Computed values

compound  case  functional  remark  quadrupole coupling C_Q of ⁷¹Ga [MHz]
InGaZnO₄ in the amorphous phase  Ga atom (bonded to 4 O; 2.63 Å from the defect) at an O vacancy (charge +2; the missing O was bonded to 2 Ga and 1 Zn; nearest metals Ga at 2.1 Å, Zn at 2.2 Å, Ga at 2.6 Å, Zn at 3.0 Å and In at 3.2 Å)  HSE06 on r²SCAN geometries  such values missed their lab check; a learned potential made the glass  19.0